First-principles data

Within r²SCAN, Ni2O6Te (P42/mnm) is found to have a heat of formation of -1.05 eV atom⁻¹.
Within r²SCAN, Cl6NRb3 (Immm) is found to have an atomic volume of 33.3 Å³ per atom.
F11Fe4 (P1) was studied in r²SCAN+U, where its net magnetization equals 0.07 μ_B/atom.
Within r²SCAN+U, F7RbTi2 (P4/mmm) is found to have a heat of formation of -3.57 eV atom⁻¹.